Simulation summary

Within r2SCAN meta-GGA, NdLuSc$_{2}$O$_{6}$ (space group Pmn2$_{1}$, #31) is found to have a mass density of 6.74 g/cm^3 and a signed distance to the hull of all other phases (positive above) of 29 meV/atom.